Computed values

Within r²SCAN, Co₄Si₃ (space group P2₁) is found to have a heat of formation of -0.38 eV atom⁻¹.
Sr2P (space group I4/mmm) was studied in r²SCAN, where its heat of formation equals -0.95 eV atom⁻¹.
Y₂CuFeO₅ (space group Pnma) was studied in r2SCAN+U, where its heat of formation equals -2.76 eV atom⁻¹.
Within r2SCAN+rVV10, dicopper antimonide (space group P4/nmm) is found to have a heat of formation of 0.02 eV atom⁻¹. Experiment gives it a formation enthalpy of -2.75 kcal/mol.
Within r²SCAN, Mg3W5Ag2 (space group P4/nmm) is found to have a heat of formation of -0.04 eV atom⁻¹.
Within r²SCAN, Zn₂MoSiN₄ (space group Pm) is found to have a heat of formation of -0.62 eV atom⁻¹.
Within r²SCAN, SrW₃ (space group P2₁/m) is found to have a heat of formation of 0.36 eV atom⁻¹.
Within r²SCAN, BaNiAlSi₂ (space group P-3m1) is found to have a heat of formation of -0.52 eV atom⁻¹.